Calculated properties

monoclinic SiSSe in P21/c, #14, uniaxial strain ε = +2% along [001]
functional: r2SCAN+D3(BJ)
average volume per atom: 25.2 Å^3/atom

hexagonal ScNi3Ga2 in P63/mmc, #194, uniaxial strain ε = -1% along [0001]
functional: HSE06
calculated bandgap energy: 0.00 eV